formula, space group, case, theory, result
ilmenite-type ZnGeO3, R-3, -, r²SCANh, net spin moment 0.00 μB/atom
lanthanum palladium antimonide (LaPd4Sb2), No. 136, (2 0 1)-oriented surface, DFT-r2SCAN, γ_surf 1.02 J/m^2